Simulation summary

- MoCrW2O12 (Pmm2): PBEsol mean separation ⟨d⟩ between chromium and its 5 closest neighbors 1.792 Å